Simulation summary

According to HSE06, a Ge_{Pd}^0 center (10-fold site) in Ca2Pd6Ge3 (P31m) (33-atom supercell, elemental reference states) (remark: doubtful: it includes the strain energy of another functional's geometry) has a ΔEf of 0.46 eV.
At the r2SCAN level, an Al_{Ir}^0 center (8-fold site) in TaIr5Al4 (P4/mmm) (40-atom supercell, elemental reference states) shows a ΔEf of 2.51 eV.
At the r2SCAN level, a v_{Se}^0 center (3-fold site) in ScZr4Se8 (R-3m) (26-atom supercell, elemental reference states) shows a ΔEf of 3.96 eV.
According to r2SCAN+SOC, a neutral vanadium antisite on the Au site in V4AuSiC2 (P-6m2) (32-atom supercell, elemental reference states) has a ΔEf of 0.19 eV.